Simulation summary

Calculations on Ba5 Br1 Se4 (Immm) with r2SCAN+rVV10 yield an electrons per atom (filled shells, Ba 5p) of 6.0, a band centre from the Fermi level (filled shells, Ba 5p) of -14.75 eV, an electrons per atom (filled shells, Se 4p) of 5.4, a band centre from the Fermi level (filled shells, Se 4p) of -3.64 eV, an electrons per atom (filled shells, Br 4p) of 5.8 and a band centre from the Fermi level (filled shells, Br 4p) of -6.37 eV.
With DFT (r2SCAN), we obtain for B1 Co1 N1 Th1 (P4/nmm) an electrons per atom (filled shells, B 2p) of 2.2, a band centre from the Fermi level (filled shells, B 2p) of -4.25 eV, an electrons per atom (filled shells, N 2p) of 3.9 and a band centre from the Fermi level (filled shells, N 2p) of -4.71 eV.
Calculations on Cu10 S13 Sb4 Zn2 (I-42m) with DFT (r2SCAN) yield an electrons per atom (filled shells, Cu 3d) of 9.7, a band centre from the valence band top (filled shells, Cu 3d) of -1.96 eV, an electrons per atom (filled shells, Zn 3d) of 10, a band centre from the valence band top (filled shells, Zn 3d) of -7.97 eV, an electrons per atom (filled shells, Sb 5s) of 1.8 and a band centre from the valence band top (filled shells, Sb 5s) of -9.32 eV.
With r2SCAN+rVV10, we obtain for Hf1 Pb1 Rb2 S4 (C2/c) an electrons per atom (filled shells, S 3p) of 4.9 and a band centre from the valence band top (filled shells, S 3p) of -2.13 eV.
With r2SCAN+rVV10, we obtain for La3SbN (P63/mmc) an electrons per atom (filled shells, Sb 5p) of 3.6, a band centre from the Fermi level (filled shells, Sb 5p) of -2.73 eV, an electrons per atom (filled shells, N 2p) of 3.8 and a band centre from the Fermi level (filled shells, N 2p) of -3.51 eV.
With DFT (r2SCAN), we obtain for K2 O6 Pb1 Rh2 (C2/m) an electrons per atom (filled shells, Rh 4d) of 7.3, a band centre from the valence band top (filled shells, Rh 4d) of -2.14 eV, an electrons per atom (filled shells, O 2p) of 4.9 and a band centre from the valence band top (filled shells, O 2p) of -3.65 eV.
With DFT (r2SCAN), we obtain for Ca2 Ga1 Sc1 Se5 (Cmc21) an electrons per atom (filled shells, Sc 3d) of 1.6, an electrons per atom (filled shells, Ga 4s) of 1.0, a band centre from the valence band top (filled shells, Ga 4s) of -7.37 eV, an electrons per atom (filled shells, Ga 4p) of 1.8, an electrons per atom (filled shells, Se 4p) of 4.9 and a band centre from the valence band top (filled shells, Se 4p) of -2.06 eV.
Calculations on Li3ErSb2 (P-3m1) with DFT (r2SCAN) yield an electrons per atom (filled shells, Er 5d) of 2.0, an electrons per atom (filled shells, Sb 5s) of 1.6, a band centre from the Fermi level (filled shells, Sb 5s) of -9.59 eV, an electrons per atom (filled shells, Sb 5p) of 4.4 and a band centre from the Fermi level (filled shells, Sb 5p) of -2.72 eV.
Calculations on Ba2 Cd1 O6 Po1 (Fm-3m) with DFT (r2SCAN) yield an electrons per atom (filled shells, O 2p) of 5.2 and a band centre from the valence band top (filled shells, O 2p) of -1.62 eV.
Calculations on Ir1 Mg4 Zn1 (I4/mcm) with DFT (r2SCAN) yield an electrons per atom (filled shells, Ir 5d) of 8.8, a band centre from the Fermi level (filled shells, Ir 5d) of -2.62 eV, an electrons per atom (filled shells, Zn 3d) of 10 and a band centre from the Fermi level (filled shells, Zn 3d) of -7.55 eV.
With DFT (r2SCAN), we obtain for La4Sn (Imma) an electrons per atom (filled shells, Sn 5p) of 2.8 and a band centre from the Fermi level (filled shells, Sn 5p) of -2.02 eV.
With DFT (r2SCAN), we obtain for Ag1 F6 Ir1 Mg1 (P-31c) an electrons per atom (filled shells, Ag 4d) of 10, a band centre from the valence band top (filled shells, Ag 4d) of -1.35 eV, an electrons per atom (filled shells, Ir 5d) of 7.0, a band centre from the valence band top (filled shells, Ir 5d) of -1.87 eV, an electrons per atom (filled shells, F 2p) of 5.7 and a band centre from the valence band top (filled shells, F 2p) of -5.33 eV.
Calculations on Bi2 Na2 Pa1 Se6 (C2/m) with r2SCAN+rVV10 yield an electrons per atom (filled shells, Se 4p) of 4.6 and a band centre from the valence band top (filled shells, Se 4p) of -3.11 eV.
With DFT (r2SCAN), we obtain for Bi1 Pd1 Y4 (P21/m) an electrons per atom (filled shells, Bi 6p) of 3.8 and a band centre from the Fermi level (filled shells, Bi 6p) of -2.94 eV.
Calculations on As1 Bi1 La1 Ni2 (P4/nmm) with DFT (r2SCAN) yield an electrons per atom (filled shells, As 4p) of 3.6 and a band centre from the Fermi level (filled shells, As 4p) of -3.94 eV.
Calculations on Sr3Fe3NbSi2O14 (P321) with r2SCAN+U yield an electrons per atom (filled shells, Fe 3d) of 5.7, a band centre from the valence band top (filled shells, Fe 3d) of -5.18 eV, an electrons per atom (filled shells, Nb 4d) of 2.5, a band centre from the valence band top (filled shells, Nb 4d) of -3.64 eV, an electrons per atom (filled shells, Si 3p) of 0.9 and a band centre from the valence band top (filled shells, Si 3p) of -3.82 eV.
With DFT (r2SCAN), we obtain for Ga2 In5 Mg2 (P-1) an electrons per atom (filled shells, Ga 4p) of 2.4 and a band centre from the Fermi level (filled shells, Ga 4p) of -3.14 eV.
Calculations on Cs3 F8 Pa1 (C2/c) with DFT (r2SCAN) yield an electrons per atom (filled shells, F 2p) of 5.5 and a band centre from the valence band top (filled shells, F 2p) of -1.12 eV.
With DFT (r2SCAN), we obtain for Rb2CdP2O7 (P21/c) an electrons per atom (filled shells, O 2p) of 5.1 and a band centre from the valence band top (filled shells, O 2p) of -2.50 eV.
With r2SCAN+rVV10, we obtain for C9H7N5 (P-1) an electrons per atom (filled shells, C 2p) of 2.8, a band centre from the valence band top (filled shells, C 2p) of -4.27 eV, an electrons per atom (filled shells, H 1s) of 0.7, a band centre from the valence band top (filled shells, H 1s) of -5.26 eV, an electrons per atom (filled shells, N 2p) of 3.2 and a band centre from the valence band top (filled shells, N 2p) of -3.58 eV.
Calculations on As2 La1 Li3 (P-3m1) with DFT (r2SCAN) yield an electrons per atom (filled shells, La 5d) of 2.0, an electrons per atom (filled shells, La 4f) of 0.2, a band centre from the valence band top (filled shells, La 4f) of -1.15 eV, an electrons per atom (filled shells, As 4s) of 1.6, a band centre from the valence band top (filled shells, As 4s) of -9.78 eV and an electrons per atom (filled shells, As 4p) of 4.4.
Calculations on Ce1 Cs1 F5 (Immm) with DFT (r2SCAN) yield an electrons per atom (filled shells, F 2p) of 5.5 and a band centre from the valence band top (filled shells, F 2p) of -1.11 eV.
With DFT (r2SCAN), we obtain for La2 Rh1 Sn2 (C2/m) an electrons per atom (filled shells, La 5d) of 2.0, a band centre from the Fermi level (filled shells, La 5d) of -2.07 eV, an electrons per atom (filled shells, La 4f) of 0.2, a band centre from the Fermi level (filled shells, La 4f) of -1.39 eV, an electrons per atom (filled shells, Rh 4d) of 8.4 and a band centre from the Fermi level (filled shells, Rh 4d) of -2.23 eV.
Calculations on Ag4 In7 Sr3 (C2/m) with DFT (r2SCAN) yield an electrons per atom (filled shells, Ag 4d) of 9.8, a band centre from the Fermi level (filled shells, Ag 4d) of -5.21 eV, an electrons per atom (filled shells, In 5s) of 1.3, a band centre from the Fermi level (filled shells, In 5s) of -5.47 eV, an electrons per atom (filled shells, In 5p) of 2.4 and a band centre from the Fermi level (filled shells, In 5p) of -2.54 eV.
With r2SCAN+U, we obtain for Ba1 Mn1 O6 Te1 (P312) an electrons per atom (filled shells, Ba 5p) of 5.9, a band centre from the valence band top (filled shells, Ba 5p) of -9.84 eV, an electrons per atom (filled shells, Mn 3d) of 4.8, a band centre from the valence band top (filled shells, Mn 3d) of -3.29 eV, an electrons per atom (filled shells, Te 5s) of 0.7 and a band centre from the valence band top (filled shells, Te 5s) of -8.74 eV.
With DFT (r2SCAN), we obtain for BaNiCuP2 (I-4m2) an electrons per atom (filled shells, Ba 5p) of 6.0, a band centre from the Fermi level (filled shells, Ba 5p) of -13.58 eV, an electrons per atom (filled shells, Ni 3d) of 8.9, a band centre from the Fermi level (filled shells, Ni 3d) of -2.27 eV, an electrons per atom (filled shells, Cu 3d) of 9.7 and a band centre from the Fermi level (filled shells, Cu 3d) of -3.73 eV.
With DFT (r2SCAN), we obtain for YPd7Ga2 (I4/mmm) an electrons per atom (filled shells, Ga 4p) of 2.1 and a band centre from the Fermi level (filled shells, Ga 4p) of -3.41 eV.
Calculations on Ca1 Np1 P2 (R-3m) with DFT (r2SCAN) yield an electrons per atom (filled shells, Np 6d) of 2.5, an electrons per atom (filled shells, Np 5f) of 4.0, a band centre from the Fermi level (filled shells, Np 5f) of -0.66 eV, an electrons per atom (filled shells, P 3p) of 4.0 and a band centre from the Fermi level (filled shells, P 3p) of -1.70 eV.
Calculations on ZrNiGe half-Heusler with DFT (r2SCAN) yield an electrons per atom (filled shells, Zr 4d) of 3.1, a band centre from the valence band top (filled shells, Zr 4d) of -2.02 eV, an electrons per atom (filled shells, Ni 3d) of 8.8, a band centre from the valence band top (filled shells, Ni 3d) of -2.01 eV, an electrons per atom (filled shells, Ge 4s) of 1.4 and a band centre from the valence band top (filled shells, Ge 4s) of -8.61 eV.
With r2SCAN+rVV10, we obtain for C27H24FeN2 (P1) an electrons per atom (filled shells, C 2p) of 2.8 and a band centre from the valence band top (filled shells, C 2p) of -5.53 eV.
Calculations on Te4 Y2 Zn1 (Pnma) with r2SCAN+rVV10 yield an electrons per atom (filled shells, Y 4d) of 1.8, an electrons per atom (filled shells, Zn 3d) of 10, a band centre from the valence band top (filled shells, Zn 3d) of -6.89 eV, an electrons per atom (filled shells, Te 5s) of 1.7, a band centre from the valence band top (filled shells, Te 5s) of -10.61 eV and an electrons per atom (filled shells, Te 5p) of 4.8.
With DFT (r2SCAN), we obtain for Au6 Si1 Sn1 Sr2 (Pmmn) an electrons per atom (filled shells, Si 3p) of 3.4 and a band centre from the Fermi level (filled shells, Si 3p) of -4.14 eV.